Compound & Space group & Case & Functional & Result \\
\hline
BaCoRhGe2 & No. 119 & - & r²SCAN & lattice constant a 4.088 Å; lattice constant c 12.31 Å; density 7.171 g/cm³; mean distance to the nearest neighbour 2.589 Å \\
SbSeCl & No. 12 & +1% biaxial strain in the (100) plane & HSE06+D3 & lattice constant a 12.70 Å; lattice constant b 3.982 Å; lattice constant c 8.697 Å; density 4.576 g/cm³; mean distance to the nearest neighbour 2.664 Å; shortest distance from Se to its first shell of neighbours 2.598 Å \\
Ca2SnSe2S & No. 44 & +2.25% biaxial strain in the (001) plane & r²SCAN & lattice constant a 4.259 Å; lattice constant b 6.044 Å; lattice constant c 12.40 Å; density 4.047 g/cm³; mean distance to the nearest neighbour 2.931 Å; shortest distance from Sn to its first shell of neighbours 2.967 Å \\
Ag2In2SeS3 & No. 5 & +1% biaxial strain in the (001) plane & HSE06 & lattice constant a 13.05 Å; lattice constant b 6.005 Å; lattice constant c 5.937 Å; density 4.987 g/cm³; mean distance to the nearest neighbour 2.522 Å; shortest distance from S to its first shell of neighbours 2.487 Å \\